RbNiIO₆ in P312
functional: r2SCAN+U
E_form: -0.86 eV atom⁻¹

CsNi₄CuSnS₂ in P4/mmm
functional: r2SCAN+rVV10
net spin moment: 0.00 Bohr magnetons per atom

zinc sulfide (ZnS) in Pa3̄
functional: r2SCAN+rVV10
theoretical band-gap energy: 1.73 eV
measured: ZnS (zinc blende, F-43m): band gap 3.7 eV

Ba₃In₂N₄ (barium indium nitride) in C2/c, compare: mixture
functional: LDA against the same mixture relaxed again
formation energy with respect to competing phases (LDA): 248 meV atom⁻¹

Ni₄In₂RhRuO₁₂ in R3
functional: r²SCAN
crystallographic density Dx: 6.80 g/cm³
E_hull (compound itself excluded from the hull): 83 meV atom⁻¹

KMg2BiTe in Pnma, start: r²SCAN
functional: GW (G0W0@r2SCAN)
theoretical band-gap energy: 1.97 eV

HfW₃Cl₁₀ (hafnium tungsten chloride) in C2/m, sulfur-for-chlorine substitution
functional: the study of a defect (r2SCAN+rVV10, against HSE06's band edges)
defect formation energy at mid-gap under the most favorable growth conditions: 0.36 eV

Ni₃ZnSi₄As in C2/c
functional: r²SCAN
volume per atom: 13.6 Å³ per atom

B3As2P in Cmc21
functional: r2SCAN for the defects, against the other code's G0W0 band edges
p-type limit of EF − EV(G0W0): -0.79 eV
n-type doping limit below the G0W0 CBM: -0.30 eV

NaCa₁₄B₅N₁₅ in P4/m
functional: r²SCAN
remark: the magnetic order is undecided
net spin moment: 0.03 Bohr magnetons per atom

bismuth nickelate (BiNiO₃) in R3, (011̄2) slab
functional: r2SCAN+U
remark: may be polar
surface formation energy: 0.81 J/m²

HfTaC2 in R-3m, (10-14) surface
functional: r²SCAN
adsorption energy of the undissociated H₂ molecule with the r²SCAN meta-GGA: -0.18 eV

K₂MgB₄N₄H₂₀ in I4₁/a
functional: r²SCAN
E_form: -0.45 eV atom⁻¹

double perovskite Ca₂AlTaO₆
functional: r²SCAN
crystallographic density Dx: 5.77 g/cm³
E_hull (compound itself excluded from the hull): -31 meV atom⁻¹
cohesive energy (E_coh): 6.64 eV atom⁻¹

Bi5CuMo4O20 in C2/c
functional: r²SCAN
net spin moment: 0.00 Bohr magnetons per atom

Ni₃Bi₂S₂ (nickel bismuth sulfide) in I2₁3, (110) slab
functional: RPBE
Ead of O using RPBE: 0.68 eV
*CO adsorption energy ΔE from RPBE: -1.75 eV
RPBE adsorption energy difference ΔE_O − ΔE_CO: 2.44 eV